First-principles data

1. Ta3Ru5B2 (space group P4/mbm, tetragonal), n-type conduction: HSE06 with spin–orbit coupling thermoelectric power (TEP) at 300 K with doping of 1e+20 per cubic centimetre -6 uV/K, thermoelectric power (TEP) at 300 K with doping of 1e+21 per cubic centimetre -2 uV/K
2. Cu2MoTe4 (space group I-42m), electrons: HSE06 with spin–orbit coupling thermoelectric power (TEP) at 300 K with doping of 1e+18 per cubic centimetre -543 uV/K, thermoelectric power (TEP) at 300 K with doping of 1e+19 per cubic centimetre -350 uV/K, thermoelectric power (TEP) at 300 K with doping of 1e+20 per cubic centimetre -186 uV/K, thermoelectric power (TEP) at 300 K with doping of 1e+21 per cubic centimetre -83 uV/K
3. gamma-elemental boron, p-type conduction: HSE06 with spin–orbit coupling thermoelectric power (TEP) at 300 K with doping of 1e+18 per cubic centimetre 574 uV/K, thermoelectric power (TEP) at 300 K with doping of 1e+19 per cubic centimetre 377 uV/K, thermoelectric power (TEP) at 300 K with doping of 1e+20 per cubic centimetre 186 uV/K, thermoelectric power (TEP) at 300 K with doping of 1e+21 per cubic centimetre 61 uV/K
4. SnGeTe2 (space group Pnma, orthorhombic), n-type conduction: r²SCAN with spin–orbit coupling (remark: The undoped crystal's own electrons and holes change the coefficient by 10 μV/K or more up to 10¹⁸ per cm³ at 300 K, up to 10¹⁹ at 600 K and up to 10²⁰ at 900 K, and the second set's often at heavier doping and lower temperature too. Those values hang on the gap, and on giving electrons and holes the same relaxation time. r2SCAN usually makes a gap too narrow. HSE06 gives these bands a gap of 0.47 eV) thermoelectric power (TEP) at 300 K with doping of 1e+18 per cubic centimetre -427 uV/K, thermoelectric power (TEP) at 300 K with doping of 1e+19 per cubic centimetre -264 uV/K, thermoelectric power (TEP) at 300 K with doping of 1e+20 per cubic centimetre -98 uV/K, thermoelectric power (TEP) at 300 K with doping of 1e+21 per cubic centimetre -35 uV/K
5. TiCoBi (space group F-43m), holes: HSE06 with spin–orbit coupling thermoelectric power (TEP) at 300 K with doping of 1e+18 per cubic centimetre 591 uV/K, thermoelectric power (TEP) at 300 K with doping of 1e+19 per cubic centimetre 394 uV/K, thermoelectric power (TEP) at 300 K with doping of 1e+20 per cubic centimetre 206 uV/K, thermoelectric power (TEP) at 300 K with doping of 1e+21 per cubic centimetre 68 uV/K
6. CsNaSe (space group P4/nmm, tetragonal), n-type conduction: HSE06 with spin–orbit coupling thermoelectric power (TEP) at 300 K with doping of 1e+18 per cubic centimetre -320 uV/K, thermoelectric power (TEP) at 300 K with doping of 1e+19 per cubic centimetre -141 uV/K, thermoelectric power (TEP) at 300 K with doping of 1e+20 per cubic centimetre -38 uV/K
7. Ca4SiN4 (space group P21/c), holes: HSE06 with spin–orbit coupling thermoelectric power (TEP) at 300 K with doping of 1e+21 per cubic centimetre 110 uV/K
8. alpha-V2O5 (space group Pmmn), holes: r²SCAN with spin–orbit coupling thermoelectric power (TEP) at 300 K with doping of 1e+21 per cubic centimetre 132 uV/K
9. tetragonal zinc diphosphide, n-type conduction: HSE06 with spin–orbit coupling thermoelectric power (TEP) at 300 K with doping of 1e+18 per cubic centimetre -535 uV/K, thermoelectric power (TEP) at 300 K with doping of 1e+19 per cubic centimetre -337 uV/K, thermoelectric power (TEP) at 300 K with doping of 1e+20 per cubic centimetre -146 uV/K, thermoelectric power (TEP) at 300 K with doping of 1e+21 per cubic centimetre -31 uV/K
10. AgPSe3 (space group C2/m, monoclinic), p-type conduction: HSE06 with spin–orbit coupling thermoelectric power (TEP) at 300 K with doping of 1e+18 per cubic centimetre 641 uV/K, thermoelectric power (TEP) at 300 K with doping of 1e+19 per cubic centimetre 443 uV/K, thermoelectric power (TEP) at 300 K with doping of 1e+20 per cubic centimetre 248 uV/K, thermoelectric power (TEP) at 300 K with doping of 1e+21 per cubic centimetre 77 uV/K
11. Mg2TiIr5B2 (space group P4/mbm, tetragonal), p-type conduction: r²SCAN with spin–orbit coupling (remark: The undoped crystal's own electrons and holes change the coefficient by 10 μV/K or more up to 10²¹ per cm³ at 300 K, up to 10²¹ at 600 K and up to 10²¹ at 900 K, and the second set's often at heavier doping and lower temperature too. Those values hang on the overlap, and on giving electrons and holes the same relaxation time. r2SCAN can close a real gap) thermoelectric power (TEP) at 300 K with doping of 1e+18 per cubic centimetre 7 uV/K, thermoelectric power (TEP) at 300 K with doping of 1e+19 per cubic centimetre 7 uV/K, thermoelectric power (TEP) at 300 K with doping of 1e+20 per cubic centimetre 7 uV/K, thermoelectric power (TEP) at 300 K with doping of 1e+21 per cubic centimetre 6 uV/K
12. Ba2LaAg5S6 (space group C2/m), electrons: r²SCAN with spin–orbit coupling thermoelectric power (TEP) at 300 K with doping of 1e+21 per cubic centimetre -19 uV/K